Q: What does r2SCAN meta-GGA give for the In-Ga compound In2Ga (I4/mcm)?
A: The hyperbolic window width is 0.00 eV and the average imaginary part of the interband relative permittivity (800–2500 nm) is 82.

Task: estimate the r2SCAN meta-GGA result for BaRhCuSb2 (P4/nmm).
Answer: hyperbolic window width 0.00 eV and average imaginary part of the interband relative permittivity (800–2500 nm) 21

Q: What does r2SCAN meta-GGA give for rhodium tin boride (Rh7Sn3B2) (Cmmm)?
A: The hyperbolic window width is 0.00 eV and the average imaginary part of the interband relative permittivity (800–2500 nm) is 36.

Q: What does r2SCAN meta-GGA give for the Sr-Ag-Ga compound SrAg2Ga (Pnma)?
A: The hyperbolic window width is 0.00 eV and the average imaginary part of the interband relative permittivity (800–2500 nm) is 38.

Q: What does r2SCAN meta-GGA give for the Sm-Mg-Cu compound SmMg2Cu9 (P63/mmc)?
A: The hyperbolic window width is 0.00 eV and the average imaginary part of the interband relative permittivity (800–2500 nm) is 57.

Task: estimate the r2SCAN meta-GGA result for the Pt-Au-Sn compound Pt6AuSn (P4/mmm).
Answer: hyperbolic window width 0.00 eV and average imaginary part of the interband relative permittivity (800–2500 nm) 43

Q: What does r2SCAN meta-GGA give for palladium tin boride (Pd4SnB) (Cmc21)?
A: The hyperbolic window width is 0.00 eV and the average imaginary part of the interband relative permittivity (800–2500 nm) is 37.

Task: estimate the r2SCAN meta-GGA result for the Zn-In-Ga compound ZnInGa3 (I4mm).
Answer: hyperbolic window width 0.00 eV and average imaginary part of the interband relative permittivity (800–2500 nm) 64

Q: What does r2SCAN meta-GGA give for bismuth zirconium sulfide (BiZrS2) (C2/c)?
A: The hyperbolic window width is 0.00 eV and the average imaginary part of the interband relative permittivity (800–2500 nm) is 16.

Task: estimate the r2SCAN meta-GGA result for the Ca-Au-Bi compound Ca5Au4Bi (P4/mmm).
Answer: hyperbolic window width 0.00 eV and average imaginary part of the interband relative permittivity (800–2500 nm) 16

Q: What does r2SCAN meta-GGA give for the Ag-Au-Zn compound AgAuZn4 (C2/m)?
A: The hyperbolic window width is 0.00 eV and the average imaginary part of the interband relative permittivity (800–2500 nm) is 25.

Q: What does r2SCAN meta-GGA give for the In-Ga-Sn compound In3Ga4Sn (Pmmn)?
A: The hyperbolic window width is 0.00 eV and the average imaginary part of the interband relative permittivity (800–2500 nm) is 103.

Q: What does r2SCAN meta-GGA give for the Ag-Al compound Ag2Al3 (P-1)?
A: The hyperbolic window width is 0.00 eV and the average imaginary part of the interband relative permittivity (800–2500 nm) is 62.

Q: What does r2SCAN meta-GGA give for the Nb-Zn compound NbZn15 (P-6m2)?
A: The hyperbolic window width is 0.00 eV and the average imaginary part of the interband relative permittivity (800–2500 nm) is 63.

Task: estimate the r2SCAN meta-GGA result for SrIr2 (P63/mmc).
Answer: hyperbolic window width 0.00 eV and average imaginary part of the interband relative permittivity (800–2500 nm) 42

Task: estimate the r2SCAN meta-GGA result for hafnium nickel germanide (Hf2Ni6Ge) (P-3m1).
Answer: hyperbolic window width 0.00 eV and average imaginary part of the interband relative permittivity (800–2500 nm) 45

Task: estimate the r2SCAN meta-GGA result for the Y-Mg-Ag compound YMg4Ag (Pmma).
Answer: hyperbolic window width 0.00 eV and average imaginary part of the interband relative permittivity (800–2500 nm) 46

Q: What does r2SCAN meta-GGA give for La2Pd3PtGa4 (P-4m2)?
A: The hyperbolic window width is 0.00 eV and the average imaginary part of the interband relative permittivity (800–2500 nm) is 41.

Task: estimate the r2SCAN meta-GGA result for Li4MgPt2In (P-4m2).
Answer: hyperbolic window width 0.00 eV and average imaginary part of the interband relative permittivity (800–2500 nm) 45

Task: estimate the r2SCAN meta-GGA result for ordered LaPd2Ga0.5Al0.5 (P-3m1).
Answer: hyperbolic window width 0.00 eV and average imaginary part of the interband relative permittivity (800–2500 nm) 28

Task: estimate the r2SCAN meta-GGA result for Ca5Pt2Ge (I4/mcm).
Answer: hyperbolic window width 0.00 eV and average imaginary part of the interband relative permittivity (800–2500 nm) 20

Task: estimate the r2SCAN meta-GGA result for YGa6Al (P4/mmm).
Answer: hyperbolic window width 0.00 eV and average imaginary part of the interband relative permittivity (800–2500 nm) 98

Task: estimate the r2SCAN meta-GGA result for the Y-Ag-Zn compound Y3Ag4Zn4 (Immm).
Answer: hyperbolic window width 0.00 eV and average imaginary part of the interband relative permittivity (800–2500 nm) 38

Q: What does r2SCAN meta-GGA give for the Sr-Ir-Pt-In compound Sr2IrPtIn4 (Amm2)?
A: The hyperbolic window width is 0.00 eV and the average imaginary part of the interband relative permittivity (800–2500 nm) is 29.

Task: estimate the r2SCAN meta-GGA result for titanium palladium nitride (Ti2PdN) (P63/mmc).
Answer: hyperbolic window width 0.00 eV and average imaginary part of the interband relative permittivity (800–2500 nm) 40

Task: estimate the r2SCAN meta-GGA result for the Ba-Pd-Ag-In compound BaPdAg2In (Imm2).
Answer: hyperbolic window width 0.00 eV and average imaginary part of the interband relative permittivity (800–2500 nm) 33

Task: estimate the r2SCAN meta-GGA result for the Hf-Ir-Ga compound Hf3IrGa3 (Cmcm).
Answer: hyperbolic window width 0.00 eV and average imaginary part of the interband relative permittivity (800–2500 nm) 37

Q: What does r2SCAN meta-GGA give for ordered Sr0.5Ca0.5PtZn (P-3m1)?
A: The hyperbolic window width is 0.00 eV and the average imaginary part of the interband relative permittivity (800–2500 nm) is 19.

Q: What does r2SCAN meta-GGA give for the Zn-Ga-Sn compound Zn4Ga4Sn (C2/m)?
A: The hyperbolic window width is 0.00 eV and the average imaginary part of the interband relative permittivity (800–2500 nm) is 68.

Q: What does r2SCAN meta-GGA give for the Y-Ru-Pd compound Y4Ru2Pd (R-3m)?
A: The hyperbolic window width is 0.00 eV and the average imaginary part of the interband relative permittivity (800–2500 nm) is 39.

Q: What does r2SCAN meta-GGA give for the Sc-Mg-In-Sn compound ScMgInSn (Pmmm)?
A: The hyperbolic window width is 0.00 eV and the average imaginary part of the interband relative permittivity (800–2500 nm) is 28.

Task: estimate the r2SCAN meta-GGA result for calcium nickel silicide (Ca2Ni3Si5) (Ibam).
Answer: hyperbolic window width 0.00 eV and average imaginary part of the interband relative permittivity (800–2500 nm) 35